Calculated properties

According to r2SCAN, Mn2SrC2 (I4/mmm, #139) has an imaginary dielectric function ε2 (interband only) at 3 eV of 6.0 and an imaginary dielectric function ε2 (interband only) at 5 eV of 8.0. At the r2SCAN+U level, CaFe2Sb2P6O24 (R-3, #148) shows an energy separation to the next valence band of the same spin of 0.00 eV.